Simulation summary

| compound | symmetry | system | method | calculated band gap [eV] |
|---|---|---|---|---|
| (100) Na2ZnPH surface | P21/m | 6.0 Å film | HSE | 1.44 |
| CsHgInCl6 | P312 | - | HISS | 4.78 |
| Ba2PdPH | P21/m | - | GLLB-SC | 1.01 |
| (110) HfFeRhAl surface | F-43m | 10.8 Å film | LDA | 0.00 |